First-principles data

We ran LAK on GaAlIn₂O₆ [Cm] (remark: doubtful: it includes the strain energy of another functional's geometry) and found that its mixing energy relative to InAlO₃ and InGaO₃ in the C2/m structure is 6.198 meV/atom.
We ran MACE-MPA-0 (machine-learned potential) on cubic spinel In₂ZnO₄ and found that its enthalpy of formation is -1.67 eV per atom.
We ran WC on a substitutional Nb impurity at the Hf site in MoHfCO [P3m1] (25% Nb-doped) and found that its average DOS within approximately ±0.4 eV of the Fermi level is 0.426 states/eV per atom.
When Hf₂CN (110) [P4/mmm] (film thickness 9.1 Å) is calculated with DFT (PBE), the work function Φ is 3.05 eV.
We ran MACE-MPA-0 (machine-learned potential) on the (100) surface of Lu2Al2GeSi [Imm2] (4.0 Å film) and found that its surface energy is 0.96 J m-2.
We ran DFT (PBE) on a substitutional B impurity at the Ge site in ilmenite-type ZnGeO₃ (25% B-doped) and found that its lattice parameter along the a axis is 4.963 Å, its cell length c is 14.27 Å, its average of the 6 shortest interatomic distances from the doping site is 2.104 Å and its lattice volume change on a per-atom basis is -1.948 %.
When fcc Ir (001) (film thickness 5.8 Å) is calculated with PBE+rVV10L (remark: doubtful: it includes the strain energy of another functional's geometry), the surface energy is 3.29 J m-2.
We ran DFT-LDA on a 2D sheet of 3R-MoSSe (4 monolayers) (remark: doubtful) and found that its work function Φ is 3.89 eV.
We ran MACE-MPA-0+D3(BJ) (machine-learned potential) on GeSSe [P3m1] and found that its V/N is 20.4 Å³/atom.
When W₂Se₃Te [P2₁/m] is calculated with HSE06 hybrid DFT, the calculated bandgap energy is 1.15 eV.
When In2GaAl2As5 [Cm] is calculated with DFT (PBEsol), the calculated bandgap energy is 0.53 eV.
When a substitutional P impurity at the As site (next to 3 Ga and 3 Ti) in GaTi₂As₃ [P6̄m2] (on 1 of 12 sublattice sites) is calculated with r2SCAN meta-GGA, the ΔE_sub is -0.11 eV.